tetragonal BaPbGa₂Al₂Se₈ (P422, #89) by DFT (PBEsol) -> highest zone-centre vibration of the computed cell 386.7 cm⁻¹, energy of mixing from PbGaAlSe4 and BaGaAlSe4 in the P4/nbm structure 2.875 meV/atom
orthorhombic TlIn₄I₄Br (Immm, #71) by r2SCAN meta-GGA -> highest zone-centre vibration of the computed cell 86.55 cm⁻¹, energy of mixing from TlIn4I5 and TlIn4Br5 in the Immm structure 2.917 meV/atom
orthorhombic NaLiO (sodium lithium oxide) (Cmmm, #65) by HISS -> highest zone-centre vibration of the computed cell 649.4 cm⁻¹
monoclinic K₂NaLiCu₄Se₄ (C2/m, #12) by HSE06 hybrid DFT -> highest zone-centre vibration of the computed cell 227.3 cm⁻¹
monoclinic Y₂NaAgS₄ (yttrium sodium silver sulfide) (Pm, #6) by r2SCAN meta-GGA -> highest zone-centre vibration of the computed cell 312.1 cm⁻¹
CsK3H3Br (Pmmm) by r2SCAN meta-GGA -> highest zone-centre vibration of the computed cell 687.8 cm⁻¹
triclinic Sr₂Al₃Ga₅S₁₄ (strontium aluminum gallium sulfide) (P1, #1) by DFT (PBEsol) -> highest zone-centre vibration of the computed cell 501.7 cm⁻¹, energy of mixing from SrGa4S7 and SrAl4S7 in the C2/c structure 0.927 meV/atom
hexagonal ordered Ti₀.₇₅Hf₀.₂₅ (P6₃/mmc, #194) by PET-MAD-S 1.6 (machine-learned potential) -> highest zone-centre vibration of the computed cell 227.7 cm⁻¹